3-atom palladium cluster on the (110) surface of molybdenum (putative global minimum, unreacted with the surface) was studied in r²SCAN+rVV10 (remark: this method missed its lab check), where its per-atom dissociation energy of the supported cluster into isolated adatoms equals 0.10 eV, its ΔE for detaching one adatom to infinite separation on the surface equals 0.19 eV and its energy released per atom on forming the adsorbed cluster from free gas-phase atoms (positive if exothermic) equals 4.91 eV.
Al_3 cluster supported on a WSe2 monolayer (putative global minimum, unreacted with the surface) was studied in r²SCAN+rVV10 (remark: this method missed its lab check; the program warned about an electronic state), where its per-atom dissociation energy of the supported cluster into isolated adatoms equals 0.72 eV and its ΔE for detaching one adatom to infinite separation on the surface equals 1.35 eV.